Interstitial N in 4H-SiC (P63mc) (4H polytype, charge -1, C1 symmetry, local vibrational mode: the 2nd highest of 2) was studied in RPBE at r2SCAN's lattice (remark: may lie within the host's longitudinal optical band), where its harmonic vibrational frequency equals 971 1/cm.

Within RPBE at r2SCAN's lattice, interstitial H in monoclinic hafnia (#14) (charge -1, C1 symmetry, local vibrational mode: the 3rd highest of 3) is found to have a harmonic vibrational frequency of 968 1/cm.

The band of the symmetric C-H stretch of CH3 bonded to Si (one mode per cell) at the reacting site after the step SiH3CH3(g) → SiH2CH3* + H* (at two bonded surface atoms (bare Ge and bare Ge)) on otherwise H-passivated (110) surface of Ge (computational cell 1.4 nm² in area) was studied in rev-vdW-DF2 (remark: the product may have lower forms), where its harmonic frequency equals 2939 1/cm.

Within rev-vdW-DF2, the band of the bend of NH bonded to two Si (the higher in wavenumber of 2 such; one mode per cell) at the reacting site before the step N-H* + Hf(NEtMe)4 → N-Hf(NEtMe)3* + HNEtMe on β-Si$_{3}$N$_{4}$(0001) functionalized with NH$_{2}$ at 6.0/nm² and NH at 6.0/nm² (computational cell 1.5 nm² in area) (remark: such values missed their lab check in r2SCAN+rVV10) is found to have a harmonic frequency of 1198 1/cm.

gaseous HO2⁺ (triplet, cation of: hydroperoxyl radical) was studied in ωB97X-D3(BJ), where its ω_1 (harmonic, 3 modes in ascending order) equals 1079 1/cm, its ω_2 (harmonic, 3 modes in ascending order) equals 1537 1/cm and its ω_3 (harmonic, 3 modes in ascending order) equals 3199 1/cm.

A pair made of a N atom occupying an O lattice site and an O vacancy in α-aluminum oxide (charge -1, C1 symmetry, local vibrational mode: the only one) was studied in PBEsol at r2SCAN's lattice (remark: its lab check passed, but had no case like this), where its harmonic vibrational frequency equals 915 1/cm.

The band of the bend of OH bonded to Si (mixed with the motion of the slab's own bonds; the higher in wavenumber of 2 such; one mode per cell) at the reacting site before the step O-H* + Si(nPr)Cl3 → O-SiCl3* + C3H8 on OH-terminated α-cristobalite SiO$_{2}$(101) with 4.9 single Si-OH groups per nm² (computational cell 1.6 nm² in area) was studied in rev-vdW-DF2 (remark: such values missed their lab check in r2SCAN+rVV10), where its harmonic frequency equals 975 1/cm.

Within RPBE at r2SCAN's lattice, a pair made of interstitial C and interstitial F in diamond cubic silicon (charge 0, Cs symmetry, local vibrational mode: the highest of 3) is found to have a harmonic vibrational frequency (64-site supercell, single k-point) of 882 1/cm.